Simulation summary

Formula	Space group	Case	Method	Remark	Result
Pca2_1 HfO$_{2}$ (101) slab in vacuum (16 cation layers)	-	polar axis ∥ c, adsorbate-free, P+ and P− faces refer to the as-cut slab	one-shot HSE06 on r²SCAN+rVV10 orbitals and geometries	not checked against measurements; the film left that phase as it relaxed, and what it became depends on the search; the phase may yet survive in DFT; a lower form may have been missed	excess energy per surface area (mean of both faces, relative to the crystal) 1.971 J/m²; energy relative to the bulk monoclinic (P21/c) phase 351.7 meV per cation
monoclinic ZnGaInO$_{4}$	P2/m, monoclinic	Si$_{Ga}$-V$_{Zn}$ pair, Ga and Zn ordered in rows, charge 0, spin 1/2, about C1 symmetry, nucleus: In with 6 O at 2.10 to 2.28 Å, 4.59 Å from the atom with the most spin	DD-PBE0 on HSE06 geometries	this charge is never the stable one	quadrupole coupling eQVzz/h of ¹¹⁵In 227 MHz; net spin on the atom (in its Voronoi cell) 0.000 electrons
(101) surface of α-cristobalite SiO$_{2}$ with a single-silanol density of 4.9 nm⁻²	-	N atom (in C10H25HfN2O; bonded to 2 C and Hf; one of 2 alike) of the adsorbed product of the step O-Hf(NEtMe)3* + tBuOH → O-Hf(NEtMe)2(OtBu)* + HNEtMe (earlier: Hf(NEtMe)4 binds at O-H and loses NEtMe as HNEtMe), adsorbate coverage of 0.61 per nm²	r²SCAN ΔSCF on r²SCAN+rVV10 geometries	not checked against measurements; the product may have lower forms	core-level N 1s binding-energy shift (relative to N bonded to 2 C and Hf in gaseous Hf(NEtMe)4) -0.14 eV; initial-state part of the N 1s shift (relative to N bonded to 2 C and Hf in gaseous Hf(NEtMe)4) 0.32 eV; final-state (screening) part of the N 1s shift (relative to N bonded to 2 C and Hf in gaseous Hf(NEtMe)4) -0.46 eV
the gas-phase dissociative ionization e⁻ + HNEtMe → C2H5⁺ + NHMe + 2 e⁻	-	parent molecule: ethylmethylamine	B2GP-PLYP-D3(BJ)//ωB97X-D3(BJ)	this method's mean absolute error is over its lab check's limit	thermochemical threshold energy at 0 K 11.44 eV
bare Si(100) p(2×2) surface with tilted dimers	-	O atom (bonded to C and Si; one of 3 alike) of intact adsorbed Si(OEt)4, adsorbate coverage of 0.85 per nm²	HSE06 ΔSCF on r²SCAN+rVV10 geometries	not checked against measurements; at best metastable, as a reacted form is lower	core-level O 1s binding-energy shift (relative to O bonded to C and Si in gaseous Si(OEt)4) 0.51 eV
elementary step HCl(ads) + O(ads) → OH(ads) + Cl(ads) on Mo(321)	-	-	harmonic transition-state theory on RPBE//rev-vdW-DF2	no saddle was found on the path	log10 of the backward rate constant in s⁻¹ (300 °C, per site at unit coverages) -4.2
Ru(PF$_{3}$)$_{4}$* fragmentation step giving Ru(PF$_{3}$)$_{3}$* + PF$_{3}$* on an Ru(0001) slab	-	-	rev-vdW-DF2	the saddle has no imaginary mode on a rigid slab	Ru-P distance in the transition state (breaking bond) 2.37 Å; net Bader charge on the adsorbate in the transition state -0.60 e; zero-point correction to the forward barrier -0.01 eV
reaction Ir(EtCp)(cod)* → Ir(cyclo[CCH2CH2CHCHCH2CH2CH])(EtCp)* + H* on Ir(111) precovered with 5.6 NH per nm²	-	1.61 nm² cell, cod: 1,5-cyclooctadiene	optB88-vdW//rev-vdW-DF2	the same calculation in rev-vdW-DF2 missed its lab check on clean surfaces' barriers; the layer has a lower arrangement that the search missed; the layer rearranges into a higher form than its reference, and a lower one may exist; the search may have missed a lower arrangement of the layer	activation barrier from the adsorbed reactant 1.41 eV
CF$_{3}$C(O)O* fragmentation step giving CF$_{3}$* + CO$_{2}$* on an Rh(111) slab	-	-	harmonic transition-state theory on rev-vdW-DF2	this method missed its lab check on barriers	log10 of the forward rate constant in s⁻¹ (200 °C) -5.6; log10 of the forward rate constant in s⁻¹ (300 °C) -2.3; log10 of the forward rate constant in s⁻¹ (400 °C) 0.0; log10 of the backward rate constant in s⁻¹ (300 °C, per site at unit coverages) -4.4
O⁻ + WS⁺ ion-pair channel of gas-phase WOS under electron impact	-	-	B2GP-PLYP-D3(BJ)//ωB97X-D3(BJ)	not checked against measurements; a ground state's spin is unsure; spin-contaminated	thermochemical threshold energy at 0 K 13.36 eV
interstitial N$_{2}$ in amorphous In-Zn-O (In:Zn = 1:5)	-	relative to N$_{2}$ in the gas phase, for E$_{F}$ at the conduction band minimum	HSE06 hybrid DFT	a learned potential made the glass; not checked against measurements; without dispersion	standard deviation over sites beside voids of the formation energy (charge 0) 0.44 eV
OsF$_{4}$ → OsF$_{3}$ + F (gas phase)	-	-	PBE0-D3(BJ)//ωB97X-D3(BJ)	not checked against measurements; a ground state's spin is unsure	bond dissociation energy at 0 K 4.30 eV
initially bare m-ZrO$_{2}$($\bar{1}$11) after adsorption of 5.3 HF/nm²	-	1.33 nm² surface cell	HSE06//r²SCAN+rVV10	a rebuilt layer, which a real surface needn't reach	shift of the vacuum level from the unmodified surface (against the potential deep in the slab) 0.08 eV
cubic Cu	Fm$\bar{3}$m, cubic	adsorbed S* on the (111) facet, S adsorbed at the close-packed B step (triangular microfacet), coordinated to 2 Cu at its upper edge, 1 at its base and 2 in the terrace, one adsorbate every 7.6 Å along the step, unreconstructed stepped (332) with 11.7 Å wide terraces	DFT (PBEsol)	converged only to about 0.04 eV	change in the work function from the clean surface's 0.13 eV
hydroxylated α-Al2O3(0001), with 15.3 bridging OH per nm²	-	reaction Ru(chd)(CO)3 → Ru(chd)(CO)2* + CO (neutral ligand's displacement; chd = 1,3-cyclohexadiene), 1.37 nm² cell	r²SCAN+rVV10	-	length of the new Ru-O bond in the product 2.27 Å
C1 (fluorite) CoSi$_{2}$(111) with Si termination and H coverage of 8.2 × 10¹⁴ atoms cm⁻² (randomly deposited, annealed)	-	mean (n = 2), as-cut d$_{12}$ = 0.77 Å from top layer to next (Co) layer, surface cell A = 147 Å²	r²SCAN + Boltzmann transport	this method missed its lab check on pure metals	diffuseness 1 - p of electron scattering (share of drift momentum lost, 0 if specular) 0.567; added resistivity times thickness per surface of a thick film 10.70 μΩ cm nm
hydrolytic cleavage of the silicon–carbon bond in Si(OH)$_{3}$-CH$_{2}$SiH$_{3}$ (a molecular model for SiC or SiCO) by liquid water	-	associative pathway in pure water, 3 extra explicit H2O	r²SCAN-D4/SMD//B3LYP-D4	this method missed its lab check	Gibbs energy barrier at 25 °C (largest rise from the reactants or any minimum reached first) 166.6 kJ/mol; log10 of the Eyring rate per bond in s⁻¹ (25 °C, in pure water) -16.4
zinc-blende GaAs	-	Si$_{i}$	DD-RSH-CAM	the guest may have taken a host atom's site	distance from the Si atom to its nearest neighbour, As (charge 0) 2.34 Å
cubic SiC	F$\bar{4}$3m, cubic	shear displacement of 1/2[1$\bar{1}$0] across the (111) slip plane, shuffle set, p = 2×10²⁰ cm⁻³	PBEsol on r²SCAN geometries	not checked against measurements	unstable stacking fault energy (relaxed only along the normal) 3699 mJ/m²
gaseous TiClBr	-	name: bromochlorotitanium	ωB97M-V//ωB97X-D3(BJ)	not checked against measurements; a ground state's spin is unsure; the ion may have a lower form	adiabatic electron affinity 1.32 eV; anion vertical detachment energy 1.50 eV
copper on the Al sublattice at the Σ3 (111)[1$\bar{1}$0] symmetric tilt grain boundary in NiAl with the CsCl structure	-	1.76 solute atoms/nm²	r2SCAN meta-GGA	not checked against measurements; the solute's site lies off the boundary plane	segregation energy from the same sort of site in bulk NiAl (negative if bound) (most stable site) -0.01 eV
amorphous Si3N4 with 4.3 NH2 and 4.3 NH per nm²	-	reaction [C2H3O2]* + Hf(OiPr)4 → OiPr* + [C2H3O2]Hf(OiPr)3 (Hf(OiPr)4 = tetraisopropoxohafnium) at a full inhibitor layer of acetic acid (bound by AcOH + NH2* → C2H3O2* + NH3; 4.3 per nm²), less one molecule per cell,, 1.16 nm² cell, gas at 10 Pa	transition-state theory on optB88-vdW//r²SCAN+rVV10	not checked against measurements; crowded by its periodic images; from a constrained structure, not a true saddle; its edge-sharing tetrahedra may be unusually reactive; one patch of a glass that a learned potential made; the slab has a lower form; with estimated vibrations	log10 of the net rate per site in s⁻¹, ignoring competing reactions (150 °C) -11.1; log10 of the net rate per site in s⁻¹, ignoring competing reactions (250 °C) -9.8; log10 of the net rate per site in s⁻¹, ignoring competing reactions (350 °C) -9.3
gaseous AlMe2(NHMe)	-	name: dimethyl(methylamido)aluminium	ωB97M-V//ωB97X-D3(BJ)	not checked against measurements; the ion is at best metastable	adiabatic electron affinity -0.40 eV; anion vertical detachment energy 0.24 eV
gaseous BBr3(thf)	-	thf: tetrahydrofuran	PBE0-D3(BJ)	-	dipole moment 7.27 D; HOMO energy -7.23 eV; theoretical HOMO-LUMO gap 6.64 eV; zero-point energy 332.2 kJ/mol; standard entropy at 298 K 445 J/(mol K); harmonic wavenumber of the strongest infrared band 679 cm-1